{"formula": "Ta4GeC3", "sg": "P-43m, cubic", "case": "neutral carbon vacancy, cell size N_atoms = 64", "xc": "DFT (r2SCAN)", "mean outward relaxation of the nearest neighbours around the defect [Å]": -0.095, "largest displacement magnitude among host-lattice atoms [Å]": 0.102}